Computed values

1. clean Si(111)-2×2 with adatoms, band of the symmetric C-H stretch of CH3 bonded to Si (one mode per cell) at the reacting site after the step SiH3CH3(g) → SiH2CH3* + H* (at an adatom and the nearest rest atom (bare Si and bare Si)), 1.5 nm² cell: rev-vdW-DF2 (remark: the product may have lower forms) harmonic wavenumber 2932 cm-1
2. β-Si3N4(0001) with 6.0 NH2 and 6.0 NH per nm², band of the N-H stretch of hydrogen-bonded NH bonded to two Si (the lower in wavenumber of 2 such; one mode per cell) at the reacting site after the step N-H* + SiMe3Cl → N-SiMe2Cl* + CH4, 1.5 nm² cell: r2SCAN+rVV10 (remark: such values missed their lab check in r2SCAN+rVV10; the product may have lower forms) harmonic wavenumber 3161 cm-1, harmonic wavenumber with D in place of H 2310 cm-1
3. α-cristobalite SiO2(101) with 4.9 single silanols per nm², loss peak (mostly the O-H stretch of OH bonded to Si) in the infrared difference spectrum (after less before, reacting groups only, field normal to the surface, 20 cm-1 line width) of the step O-SiH3* + H2O → O-SiH2(OH)* + H2 (earlier: SiH3(NiPr2) binds at O-H and loses NiPr2 as HNiPr2), 1.6 nm² cell: r2SCAN+rVV10 (remark: such values missed their lab check in r2SCAN+rVV10; the product may have lower forms) harmonic wavenumber 3764 cm-1